* PbSiCSn [P3m1]: PW91 formation enthalpy 0.62 eV atom⁻¹